DFT results

1. amorphous InGaZnO4 of low density (5.53 g/cm³), O atom (bonded to 4 In; 3.92 Å from the defect) at an O vacancy (charge 0; the missing O was bonded to 2 In and 1 Ga; nearest metals Ga at 1.2 Å, In at 1.8 Å, In at 2.6 Å, Ga at 3.3 Å and Zn at 3.6 Å): r2SCAN meta-GGA (remark: such values missed their lab check; a learned potential made the glass) nuclear quadrupole coupling constant C_Q of ¹⁷O -1.89 MHz, asymmetry ηQ of the quadrupole coupling tensor 0.49